At the r2SCAN meta-GGA level, the (10-10) face of PdPtSb2 [P-3m1, #164] (slab thickness = 3.6 Å) shows a density of states within about 0.2 eV of the Fermi level of 0.855 states/eV per atom.